Formula; Space group; Case; Functional; Work function Φ [eV]
Ni4Zn; I4/m; (100) surface, 8.3 Å film; r2SCAN; 4.4
RhAg2Cl6; No. 148; two-dimensional (2D) nanosheet, number of layers: 2; r2SCAN+D3(BJ); 7.0
GaPtCoSc (1 1 0) surface; No. 216; d_slab = 6.5 Å; PBEsol; 4.2
Co4WTa (10-10) surface; No. 186; d_slab = 12.1 Å; PBEsol; 4.5
YbAl2Ge2; -; (0001) film, about 14 Å thick, with In for the outermost Al; rMS-RPBEl; 3.5
TiHfSe2Te2; No. 8; two-dimensional (2D) nanosheet, number of layers: 2; HSE06+D3(BJ); 5.0
Rh2Cr (0 0 1) surface; No. 63; d_slab = 10.5 Å; r2SCAN-L; 4.9
GaNbZr (1 0 0) surface; No. 129; d_slab = 9.6 Å; PBEsol; 3.8